1. RuO4 adsorbed on the Ru/Si-terminated (110) facet of RuSi with CsCl-type structure at an Cl precoverage of 6.2 per nm², 0.97 nm² cell: optB88-vdW//rev-vdW-DF2 (remark: the same calculation in rev-vdW-DF2 missed its lab check on clean surfaces; the surface itself rearranges; the layer rearranges into a higher form than its reference, and a lower one may exist; the search may have missed a lower arrangement of the layer) binding energy to the surface (negative if bound) -4.42 eV, shift in adsorption energy vs. the clean surface (positive if weaker) 0.84 eV
2. Si0.5Ge0.5(100) surface with OH on the Si atom and H on the Ge atom of every dimer, on alternating sides of the dimer row, etch step (*GeH)(*Si)2Si(OH) + HF(g) + H2O(g) → (*GeH)(*Si)2SiF + H2O(g) + H2O(g) (HF replacing OH, with H2O as the proton's relay), at the Si that starts bonded to O at 1.66, Si at 2.35, Si at 2.36 and Ge at 2.47 Å, whose 1.66 Å bond breaks, 1.22 nm² cell: r2SCAN+rVV10 (remark: one random arrangement of the alloy) E_coads(with ZPE) − E_coads(without ZPE) for both molecules before reaction 0.19 eV, zero-point energy correction to the reaction energy from separated reactants to separated products 0.03 eV